r²SCAN predicts that the point defect Si_In (next to 4 P) in In4NP3 in Amm2, no. 38 (1/16 substitution) has a lattice constant a of 3.987 Å, a lattice constant b of 8.011 Å, a lattice constant c of 11.29 Å, a mean distance from the doped site to its 4 nearest neighbours of 2.247 Å and a change in volume per atom of -1.884 %.
r²SCAN predicts that the point defect Pt_Rh in RhK2Rb2O4 in C2/m, no. 12 (1/4 substitution) has a lattice constant a of 9.062 Å, a lattice constant b of 6.389 Å, a lattice constant c of 6.388 Å, a mean distance from the doped site to its 4 nearest neighbours of 1.938 Å and a change in volume per atom of 0.094 %.
r²SCAN predicts that the point defect Hf_Sn in LiNbO3-type SnZnO3 (1/8 substitution) (remark: doubtful) has a substitution energy of -5.6 eV.
r²SCAN gives Ti5As3 in P63/mcm, no. 193 a density of states within about 0.4 eV of the Fermi level of 0.844 states/eV per atom.
HSEsol predicts that Zn2HfGeO6 in R3 has a calculated band gap of 4.5 eV.
r²SCAN gives the point defect C_Bi^{0} in MgLa2CBi in P4/mmm, no. 123 (40-atom supercell, elemental reference states) (remark: doubtful) a defect formation energy of 4.7 eV.
MS0 gives a neutral Zr-on-Ir antisite (site 1 of 2) in ZrTaIr6 in P4/mmm (32-atom cell) a density of states within about 0.4 eV of the Fermi level of 0.541 states/eV per atom.
HSE06 gives SrS3(010) in Aea2, no. 41 (16.1-Å-thick slab) a calculated band gap of 2.3 eV.
PET-OMAD-S (machine-learned potential) gives Ca3SiN3 in R-3 a volume of 15 Å³/atom.
r²SCAN gives the (10-10) surface of IrCo4Pt in P-3m1 (9.0 Å film) a net moment of 1.4 μB/atom.
r²SCAN predicts that Au substituting for Ni in inverse spinel NiFe2O4 in Imma (1 in 4) (remark: doubtful: two programs disagree under PBEsol) has a substitution energy of 3.9 eV.
Stillinger-Weber (force field) gives Hg2Zn2Cd2S5Te in P1, no. 1 a shear modulus (Hill average) of 30.53 GPa, a Young's modulus (Hill average) of 79.60 GPa, a highest zone-centre vibration of the computed cell of 434.3 cm⁻¹, an energy of mixing from Cd2Zn4S5Te and Cd2Hg4S5Te in the P3 structure of 4.370 meV/atom, a Poisson's ratio (Hill average) of 0.303 and a longitudinal speed of sound in a polycrystal of 4.288 km/s.
MGGAC gives half-Heusler BiPdHo a calculated band gap of 0.0 eV.
HISS gives Cu7Pd2(11-20) in P-31m, no. 162 (4.5-Å-thick slab) (remark: doubtful: it includes the strain energy of another functional's geometry) a surface energy of 1.5 J/m2.
PBEsol predicts that a neutral Ti vacancy (15-fold site) in Ti5Pt3 in P63/mcm (32-atom cell) has a density of states within about 0.4 eV of the Fermi level of 1.165 states/eV per atom.
PBEsol gives AlNi4Ta2Ge5 in I4/mmm, no. 139 (remark: doubtful: the cell and its end members may not have kept one structure) an energy of mixing from TaNi2Al3 and TaNi2Ge3 in the P4/mmm structure of -17.65 meV/atom.
LDA predicts that Na substituting for Ti in gamma-TiAl in P4/mmm (1 in 16) has a density of states within about 0.4 eV of the Fermi level of 0.916 states/eV per atom.
r²SCAN predicts that the point defect O_i^{0} in Zn4RbP3 in R-3m, no. 166 (32-atom supercell, elemental reference states) has a defect formation energy of -2.0 eV.
r2SCAN+D3(BJ) predicts that the point defect Se_S (site 3 of 4) in Sn3TiS8 in P-3m1, no. 164 (1/24 substitution) has a substitution energy of 0.3 eV.
PBEsol gives MnPdP in P31m a density of states within about 0.4 eV of the Fermi level of 0.627 states/eV per atom, a spin polarisation near the Fermi level of -48.71 % and a largest spin moment on one atom of 1.990 μB.
PBEsol gives the (010) surface of Mg2HgSe3 in Cc (6.4 Å film) a surface energy of 0.4 J/m2.
PBEsol gives ZrHf2C2N in P3m1, no. 156 an energy of formation of -1.3 eV/atom.
HSE06 gives the point defect Ga_Co in NiCoB in Fdd2, no. 43 (1/8 substitution) a density of states within about 0.4 eV of the Fermi level of 0.368 states/eV per atom.
HSE06 gives the (110) surface of Zr4CN3 in P4/mmm (6.9 Å film) (remark: doubtful) a density of states within about 0.2 eV of the Fermi level of 0.183 states/eV per atom.
SevenNet-l3i5 (machine-learned potential) gives TiZrB4(11-20) in P6/mmm, no. 191 (7.7-Å-thick slab) a surface energy of 2.7 J/m2.
HSE06 predicts that the (010) surface of Ba2Bi2O2Te3 in C2/m (6.5 Å film) (remark: doubtful) has a work function of 4.1 eV.
PET-OMat-S (machine-learned potential) predicts that Ni3Pd2GeSi3 in Amm2, no. 38 has a bulk modulus of 154 GPa.
HSE06 predicts that a neutral V vacancy in NbV2Ga2 in C2/m (30-atom cell, from the pure elements) (remark: doubtful: it includes the strain energy of another functional's geometry) has a defect formation energy of 2.6 eV.
PBEsol gives the point defect v_Co^{0} in NiCoCuO4 in Imma, no. 74 (28-atom supercell, elemental reference states) (remark: doubtful) a defect formation energy of 3.9 eV.
HSE06 gives the (100) surface of La3Al2Sn2 in Immm (4.4 Å film) a density of states within about 0.2 eV of the Fermi level of 0.959 states/eV per atom.
rigid-ion Morse (force field) predicts that ZnGeO3 in Pnma, no. 62 has a shear modulus (Hill average) of 121.9 GPa, a Young's modulus (Hill average) of 307.2 GPa, a Poisson's ratio (Hill average) of 0.261, a longitudinal speed of sound in a polycrystal of 7.518 km/s, a transverse speed of sound in a polycrystal of 4.278 km/s and an elastic Debye temperature of 673.8 K.
WC predicts that La2MgO4(110) in Cmce, no. 64 (10.0-Å-thick slab) has a calculated smallest direct gap of 3.536 eV.